Simulation summary

Task: estimate the DFT (r2SCAN) result for ReInSrO₆ in P3̄1c.
Answer: shear modulus of elasticity 37 GPa and E-modulus 97 GPa

Q: What does r2SCAN+rVV10 give for Ge2Te3 in P-31m?
A: The shear modulus of elasticity is 14 GPa and the E-modulus is 36 GPa.

Task: estimate the DFT (r2SCAN) result for Rh6AuIn5 in Cmmm.
Answer: shear modulus of elasticity 69 GPa and E-modulus 182 GPa

Task: estimate the r2SCAN+rVV10 result for Ga₃Cu₂Y in P6/mmm.
Answer: shear modulus of elasticity 63 GPa and E-modulus 159 GPa

Q: What does r2SCAN+rVV10 give for thorutite (Ti₂ThO₆)?
A: The shear modulus of elasticity is 70 GPa and the E-modulus is 183 GPa.

Q: What does r2SCAN+rVV10 give for Ga₂Mg₂Se₄S in P3̄m1?
A: The shear modulus of elasticity is 23 GPa and the E-modulus is 58 GPa.

Q: What does r2SCAN+rVV10 give for CdSbO₃ in R3?
A: The shear modulus of elasticity is 27 GPa and the E-modulus is 76 GPa.

Task: estimate the DFT (r2SCAN) result for ZrBa₂F₈ in Pnma.
Answer: shear modulus of elasticity 27 GPa and E-modulus 71 GPa

Task: estimate the DFT-PBEsol result for Ru₃Mo in P6₃/mmc.
Answer: shear modulus of elasticity 183 GPa and E-modulus 463 GPa

Task: estimate the DFT (r2SCAN) result for Au₂La₄O in Fd3̄m.
Answer: shear modulus of elasticity 23 GPa and E-modulus 63 GPa

Q: What does DFT (r2SCAN) give for δ′-Al₃Li in Pm3̄m?
A: The shear modulus of elasticity is 50 GPa and the E-modulus is 121 GPa.

Task: estimate the DFT (r2SCAN) result for Ta₂Mg₄O₉ in P3c1.
Answer: shear modulus of elasticity 91 GPa and E-modulus 232 GPa